DFT results

Formula; System; Method; Remark; Ea(molecular desorption, 250 °C) in the Arrhenius rate law [eV]; log10(k_des/s⁻¹) for molecular desorption at 150 °C; log10(k_des/s⁻¹) for molecular desorption at 250 °C; log10(k_des/s⁻¹) for molecular desorption at 350 °C; log10(k_des/s⁻¹) for molecular desorption at 450 °C
amorphous Al₂O₃ with 7.2 OH/nm²; benzenethiol adsorbed, 1.11 nm² of surface per supercell; transition-state theory on optB88-vdW//r2SCAN+rVV10; "not checked against measurements; one patch of a glass that a learned potential made; the slab has a lower form"; 1.06; 4.9; 7.3; 8.9; 10.1
amorphous SiO₂ with a methylated surface, used as a model of SiOCH, having 2.8 Si-CH₃ and 1.4 OH per square nanometer; tetrakis(ethylmethylamido)hafnium adsorbed, 1.45 nm² of surface per supercell; transition-state theory on ωB97M-V//r2SCAN+rVV10; "not checked against measurements; one patch of a glass that a learned potential made; the slab may have a lower form"; 1.03; 8.1; 10.5; 12.0; 13.2